rhodium in Fm-3m, cleavage fracture on a (111) plane decorated with La_Rh substitutional defects, 4.0 La atoms/nm² (1 per 4 primitive surface cells), charge-neutral supercell, cleaved between atomic layers 2.19 Å apart / PBEsol on rescaled r2SCAN geometries (remark: not checked against measurements; may be of another magnetic state) / change in the rigid work of separation per La atom (from the pure crystal's): -1.66 eV / peak traction (in rigid separation, estimated at r2SCAN's peak opening): 27.0 GPa / relative change in the peak traction (from the pure crystal's, estimated at r2SCAN's peak opening): -28.7 %